First-principles data

When an H atom (neighbours Zn at 1.63 Å (which has 3 O), Zn at 1.70 Å (3 O); nearest O at 2.42 and 2.44 Å) at interstitial H (charge 0; as H on metal; nearest metals Zn at 1.6 Å, Zn at 1.7 Å, Zn at 2.8 Å, In at 2.9 Å and Zn at 3.4 Å) in amorphous In-Zn-O with In:Zn = 1:3 is calculated with r²SCAN (remark: a learned potential made the glass; the structure isn't a minimum in HSE06; this form is never the stable one in HSE06), the ¹H a$_{iso}$ is 311 MHz, the principal value of A(¹H) with the smallest magnitude is 309 MHz, the ¹H A-tensor principal value (middle by absolute value) is 310 MHz and the A$_{max}$(¹H) (hyperfine principal value of largest magnitude) is 313 MHz.
When an In atom (bonded to 6 O; to 5 O without the defect; 3.51 Å from the defect) at interstitial H (charge -1; as H on metal; nearest metals In at 1.9 Å, In at 2.0 Å, In at 2.2 Å, Zn at 2.9 Å and In at 3.5 Å) in amorphous mixed oxide of indium, gallium and zinc in the atomic proportions 5:1:6 is calculated with r²SCAN (remark: not checked against measurements; a learned potential made the glass; usually not the lowest form at this charge; includes a lasting rearrangement of the glass; without the cell's charged background, about 0.2 eV higher per unit of positive charge; with the core hole its sign may differ), the In 1s binding energy shift without final-state effects, relative to the In average in the defect-free film is -0.26 eV and the initial-state In 1s core-level binding energy shift relative to the same atom in the defect-free structure is -0.45 eV.
We ran r²SCAN molecular dynamics on one impact of a neutral 15 eV Ar atom on fluorinated ($\bar{1}$11) surface of monoclinic HfO$_2$ with 18.3 fluorine atoms per square nanometer (incident along the normal, aimed at a point 0.1 Å from the middle of the widest gap between the top atoms, on a line that passes 1.73 Å from F 1.0 Å above the top and 1.85 Å from F 0.3 Å above the top, slab at 0 K, at the moment of the greatest force on the projectile) (remark: the total energy wasn't well conserved; one trajectory, not a mean) and found that its instantaneous projectile kinetic energy is 1.96 eV.
When the etch step (*Si)2(*SiH)SnF + HF(g) + H2O(g) → (*Si)2SnF2 + *SiH2 + H2O(g) (HF breaking the Sn-Si dimer bond, with H2O as the proton's relay; Sn in place of the reacting Si atom) on Si(100)-2×1 with the dangling bond of every dimer atom saturated by one H (A$_{cell}$ = 1.18 nm²) is calculated with transition-state theory on HSE06-D3(BJ)//r²SCAN+rVV10 (remark: r2SCAN+rVV10 missed its lab check on barriers), the log10 of the elementary-step rate constant in s⁻¹ from the adsorbed state at T = 25 °C is -10.3, the log10 of the elementary-step rate constant in s⁻¹ from the adsorbed state at T = 250 °C is -0.7 and the log10 of the elementary-step rate constant in s⁻¹ from the adsorbed state at T = 600 °C is 4.4.
When an In atom (with a share of the trapped electrons; neighbours O at 2.15, 2.19, 2.33 and 2.42 Å; nearest metal Zn at 2.72 Å; 2.77 Å from the defect) at an O vacancy holding one H (charge -1; as H on metal; the missing O was bonded to 2 In and 2 Ga; nearest metals Ga at 2.1 Å, In at 2.4 Å, Ga at 2.4 Å, In at 2.8 Å and In at 3.2 Å) in InGaZnO$_4$ quenched into the amorphous state at 270 K ps⁻¹ is calculated with LAK on r²SCAN geometries (remark: such values missed their lab check, which had only other elements; a learned potential made the glass; it may ionize in a larger cell; metals trap two of the electrons, and in HSE06 such forms are almost never as stable as charge +1; includes a lasting rearrangement of the glass), the ¹¹⁵In nuclear quadrupole coupling constant (C_Q) is -235 MHz and the EFG tensor asymmetry is 0.78.
When the reaction O-H* + Ru(EtCp)2 → O-Ru(EtCp)* + EtCpH (Ru(EtCp)2 = bis(ethylcyclopentadienyl)ruthenium) at a full inhibitor layer of bis(dimethylamino)dimethylsilane (bound by SiMe2(NMe2)2 + H* → SiC4H12N* + C2H7N; 2.0 per nm²), less one molecule per cell, on amorphous TiO$_2$ surface with an OH density of 4.1 nm⁻² (in-plane cell area 1.46 nm²) is calculated with optB88-vdW//r²SCAN+rVV10 (remark: not checked against measurements; from a constrained structure, not a true saddle; one patch of a glass that a learned potential made), the transition-state energy relative to the separated reactants is -0.08 eV, the reaction barrier from the adsorbed state is 1.19 eV and the transition-state energy difference between the inhibited and uninhibited surfaces (inhibited − uninhibited, each at its best site) is -0.11 eV.
We ran RPBE on rescaled PBEsol geometries on the Al solute atom at the (0001) surface of Ru in No. 194 (non-reconstructed (01$\bar{1}$9) stepped surface, terraces of average width 10.5 Å bounded alternately by A and B steps, for the densely packed B step with triangular microfacets, Al line density 1/(8.1 Å) along the step) (remark: not checked against measurements; the binding is too near zero to tell its sign) and found that its terrace-to-step segregation energy (lowest-energy site on each, positive for enrichment at steps) is 0.03 eV, its change in step energy per unit length on moving Al from the terrace to the step is -4 meV/Å, its log₁₀ of the step/terrace Boltzmann population ratio per site at 25 °C (lowest-energy site of each, dilute limit) is 0.5, its log₁₀ of the step/terrace Boltzmann population ratio per site at 200 °C (lowest-energy site of each, dilute limit) is 0.3 and its log₁₀ of the step/terrace Boltzmann population ratio per site at 400 °C (lowest-energy site of each, dilute limit) is 0.2.
We ran r²SCAN+rVV10 on single Ca atom on defective monolayer h-BN (divacancy, free-standing) (adsorbed state, 70-atom supercell of the sheet) and found that its HOMO energy relative to the vacuum level on the atom's side is -4.47 eV and its energy of the lowest unoccupied state referenced to the atom-side vacuum level is -1.79 eV.
When an O vacancy near the interface of SiO2 on Si(001) (model 3) (5.6 Å into the amorphous SiO2 from interface 1, at a site bonded to 2 Si, Fermi level at the VBM of Si, against O2 molecules) is calculated with HSE06 (remark: one site in one model; not converged with the cell's size; not checked against measurements), the formation energy, charge state +1 is 7.57 eV.
When the gas-phase dissociation Ti(SH)3⁺ → Ti(SH)2 + SH⁺ is calculated with ωB97M-V//ωB97X-D3(BJ) (remark: not checked against measurements; unsure, as CCSD(T) disagrees), the dissociation energy at 0 K is 5.66 eV.
When the reaction N2H4* → 2 NH2* on Mo(110) precovered with 12.5 NH per nm² (1.12 nm² cell) is calculated with harmonic transition-state theory on optB88-vdW//rev-vdW-DF2 (remark: the same calculation in rev-vdW-DF2 missed its lab check on clean surfaces' barriers; the barrier may be too high, as the path starts above the reactants' lowest state), the log10(k$_1$/s⁻¹), forward step, T = 200 °C is 1.8, the log10(k$_1$/s⁻¹), forward step, T = 300 °C is 3.7, the log10(k$_1$/s⁻¹), forward step, T = 400 °C is 5.0, the log10 of the reverse rate constant in s⁻¹ at 300 °C, per site at unit coverages is -16.6 and the log10(s$_r$) at 300 °C, with s$_r$ the reactive sticking coefficient without blocking by the layer is -6.8.
When gaseous GaH2(OMe) (name: dihydrido(methoxo)gallium) is calculated with B2GP-PLYP-D3(BJ)//ωB97X-D3(BJ) (remark: not checked against measurements), the VIE is 10.31 eV, the adiabatic ionization potential is 9.47 eV, the EA (adiabatic) is 0.17 eV and the E(neutral) − E(anion) at the anion's equilibrium geometry is 1.05 eV.
We ran RPBE on θ-CuAl$_2$ (101)[010] STGB with interstitial B (one solute per 0.92 nm² of boundary area) (remark: not checked against measurements; a lower structure of the clean boundary exists) and found that its Rice-Wang strengthening energy per solute atom (positive = strengthening, negative = embrittling), solute in its most stable site on either fracture surface is 0.04 eV.
We ran B2GP-PLYP-D3(BJ)//ωB97X-D3(BJ) on e + TaH$_2$F$_2$ → F + TaH$_2$F+ + 2e (dissociative ionization, gas phase) (remark: not checked against measurements) and found that its E$_{th}$ (thermochemical, 0 K) is 14.55 eV.
When an interface-adjacent H interstitial at the coherent Al$_{0.25}$Ga$_{0.75}$N/GaN(0001) heterointerface (in GaN, 5.3 Å from the Ga-face GaN(0001)/Al$_{0.25}$Ga$_{0.75}$N interface (no. 1), bonded to 1 N for q = +1 and 3 Ga for q = -1) is calculated with TASK (remark: one site in one model; the same calculation in HSE06 missed its lab check), the ε(+1/-1) − E$_{VBM}$, GaN is 2.44 eV.
We ran harmonic transition-state theory on optB88-vdW//rev-vdW-DF2 on Ir–ligand bond scission on Al/Ir-terminated IrAl(110) (Ir(cyclo[C(CHCH$_3$)CHCHCHCH])* → Ir* + cyclo[C(CHCH$_3$)CHCHCHCH]*) (remark: the same calculation in rev-vdW-DF2 missed its lab check on barriers; a much lower path may exist) and found that its log10(k$_1$/s⁻¹), forward step, T = 200 °C is 0.1, its log10(k$_1$/s⁻¹), forward step, T = 300 °C is 2.4, its log10(k$_1$/s⁻¹), forward step, T = 400 °C is 4.1 and its log10 of the reverse rate constant in s⁻¹ at 300 °C, per site at unit coverages is 7.1.
When TaCl$_5$/β-Si$_3$N$_4$(0001) with 6.0 NH$_2$ and 6.0 NH per nm² (molecularly adsorbed at 0.67 per nm²) is calculated with r²SCAN+rVV10 (remark: not checked against measurements; a bond of the surface opens), the adsorption energy (negative if bound) is -1.68 eV.
We ran vdW-DF2 on CH$_3$/(2×2)-O/Ir(111) with a quarter monolayer of fcc-site O (molecularly adsorbed at 0.98 per nm²) and found that its shortest C-Ir bond length between adsorbate and surface is 2.17 angstrom.
When a H dopant on a C site in 4H-SiC (site 2a, first shell 4 × Si at 1.89 Å on average, in the dopant's best-case growth limit, with H at -0.71 eV and C at -0.59 eV versus their elemental reference phases) is calculated with r²SCAN with HSE06 band edges (remark: an unsure finite-size correction; not checked against measurements), the formation energy at the VBM for charge state +3 is 1.20 eV and the formation energy at the VBM for charge state -3 is 14.86 eV.
When the reaction FC6H4NH2 → C6H5FN* + H* (by N-H scission, opening one of the surface's Si-O bonds) on methylated amorphous SiO2 (a model of SiOCH), with 2.8 Si-CH3 and 1.4 OH per nm² (1.45 nm² cell, gas at 10 Pa) is calculated with transition-state theory on optB88-vdW//r²SCAN+rVV10 (remark: r2SCAN+rVV10 missed its lab check on sticking probabilities; one patch of a glass that a learned potential made; the slab may have a lower form), the Arrhenius activation energy for reaction from the adsorbed state (250 °C) is 1.50 eV, the log10 of the forward rate constant from the adsorbed state (s⁻¹) at 250 °C is -2.2, the log10 of the backward rate constant (s⁻¹) at 250 °C is 3.7 and the log10(r$_{fwd}$ / s⁻¹) per site at 250 °C, reverse reaction neglected is -5.6.
We ran RPBE + dilute-defect thermodynamics on interstitial Al in Al3Sc in Pm-3m (remark: not checked against measurements) and found that its effective E$_f$ of the defect in stoichiometric material at low T is 2.91 eV.
We ran PBEsol on HSE06 geometries on a N-site vacancy in N2 O1 Si2 in No. 36 (q = 0, S = 1/2, approximately C1 symmetry) (remark: a lower, rearranged state exists; the state is in doubt) and found that its total spin-up minus spin-down population of the N atoms is 0.20 electrons, its total spin-up minus spin-down population of the O atoms is 0.10 electrons and its total spin-up minus spin-down population of the Si atoms is 0.70 electrons.
We ran LDA on wurtzite Al$_{0.67}$Sc$_{0.33}$N with substitutional Ca (2.08% of cations) and substitutional O (2.08% of anions) (cell and ions relaxed to zero stress, single Al$_{31}$Sc$_{16}$CaN$_{47}$O SQS cell) and found that its c-axis longitudinal speed of sound under open-circuit conditions is 8.45 km/s.
When the gas-phase dissociation SiH3(CH2tBu) → SiH2(CH2tBu) + H is calculated with B2GP-PLYP-D3(BJ)//ωB97X-D3(BJ) (remark: not checked against measurements), the BDE at 0 K is 3.82 eV.
When Ce-doped tetragonal ZrO$_2$ (P42/nmc) with 6.25% of the cation sites substituted (ε$_{xx}$ = ε$_{yy}$ = -1% referred to the polar phase's (111) plane, this phase's own lowest-energy orientation, one SQS realization, Zr$_{30}$Ce$_2$O$_{64}$) is calculated with GGA-PBEsol (remark: not checked against measurements), the minimum pseudocubic lattice parameter is 5.078 angstrom, the middle pseudocubic lattice parameter is 5.083 angstrom and the largest pseudocubic lattice parameter is 5.195 angstrom.
We ran scalar-relativistic ωB97M-V on a pair of neutral Rh and La atoms in vacuum (lowest potential curve found, separated-atom asymptote set to zero) (remark: not checked against measurements) and found that its interaction energy ΔE$_{int}$ at 1.4 Å is 30.29 eV, its interaction energy ΔE$_{int}$ at 1.5 Å is 15.67 eV, its interaction energy ΔE$_{int}$ at 1.6 Å is 6.568 eV, its interaction energy ΔE$_{int}$ at 1.8 Å is -2.288 eV and its interaction energy ΔE$_{int}$ at 2 Å is -4.998 eV.
When a germanium dangling bond back-bonded to three germanium atoms near the interface of Al$_2$O$_3$ with Ge(001) (0.7 Å into the Ge from interface 1, the upper (001) face of Ge against Al2O3, total charge +1, reaction: Ge-H + H on an anion → bare Ge + H2) is calculated with r²SCAN (remark: one path at one site in one model; an end point may not be fully relaxed; the reactants have a lower arrangement; only H's modes are counted; not checked against measurements), the change in forward barrier height due to zero-point energy, for hydrogen is -0.132 eV, the zero-point energy correction to the forward activation energy, with deuterium is -0.093 eV, the zero-point contribution to the barrier of the back reaction with hydrogen is 0.011 eV, the ΔZPE of the reverse barrier with deuterium is 0.007 eV, the zero-point energy contribution to ΔE of reaction, with hydrogen is -0.142 eV and the zero-point energy contribution to ΔE of reaction, with deuterium is -0.101 eV.
When rutile TiO$_2$ with 2 Dy_Ti and 1 V_O per 8-f.u. cell (lowest-energy config. found, stress = 0, s.g. Imm2, ideal-rutile axes a ≤ b) is calculated with GGA-PBEsol (remark: not checked against measurements), the unit cell parameter a is 4.756 angstrom, the unit-cell edge length b is 4.756 angstrom, the c lattice parameter is 3.128 angstrom, the volume per formula unit is 35.17 Å^3 and the maximum deviation of the cell angles from 90° is 6.3 °.
When a pair of neutral Ga and Nb atoms in vacuum (lowest potential curve found, separated-atom asymptote set to zero) is calculated with scalar-relativistic LDA (remark: not checked against measurements), the interaction energy ΔE$_{int}$ at 2.2 Å is -2.175 eV and the interaction energy ΔE$_{int}$ at 2.4 Å is -2.716 eV.
When wurtzite Al$_{0.75}$Sc$_{0.25}$N with zirconium substituted on 6.25% of cation sites and a compensating cation-vacancy concentration of 2.08% of cation sites (zero stress, one Al$_{32}$Sc$_{12}$Zr$_3$N$_{48}$ SQS supercell, coherent switching path through the planar layered-hexagonal structure) is calculated with r²SCAN (remark: the same calculation in r2SCAN+rVV10 missed its lab check; real films switch at far lower fields), the intrinsic coercive field from the maximum slope of the switching path, forward is 14.5 MV/cm and the intrinsic coercive field from the maximum slope of the switching path, backward is 13.5 MV/cm.
When the tetragonal polymorph of ZrO$_2$ (P42/nmc) with 6.25% of its cation sites taken by La and 6.25% by Ta (ε$_{xx}$ = ε$_{yy}$ = +2% referred to the polar phase's (001) plane, this phase's own lowest-energy orientation, one SQS realization, Zr$_{28}$La$_2$Ta$_2$O$_{64}$) is calculated with r²SCAN+rVV10 (remark: not checked against measurements; the tetragonal cell is distorted, and is tetragonal only on average), the minimum pseudocubic lattice parameter is 5.073 angstrom, the middle pseudocubic lattice parameter is 5.199 angstrom and the largest pseudocubic lattice parameter is 5.396 angstrom.
When the reaction Ta(N(CH3)2)5(g) + 3 Al(CH3CH(CH2)CH3)3(g) → Al3Ta(s) + 9/2 CH3CH(CH3)CH3(g) + 9/2 CH3C(CH2)CH3(g) + 5 CH3NCH2(g) + 5/2 H2(g) is calculated with ωB97M(2) with measured sublimation enthalpies and rev-vdW-DF2's formation energy of the solid (remark: the same calculation in ωB97M-V missed its lab check), the enthalpy of reaction at 298 K is 5.80 eV.